We ran LAK on r2SCAN geometries on an O atom (bonded to 1 In, 1 Ga and 1 Zn; 2.67 Å from the defect) at interstitial H (charge -1; as H on metal; nearest metals Zn at 1.6 Å, Zn at 1.7 Å, In at 3.3 Å, Zn at 3.4 Å and Zn at 3.4 Å) in low-density non-crystalline InGaZnO<sub>4</sub> (mass density 5.24 g/cm³) (remark: such values missed their lab check; a learned potential made the glass; usually not the lowest form at this charge) and found that its ¹⁷O quadrupolar coupling constant C_Q is 4.36 MHz.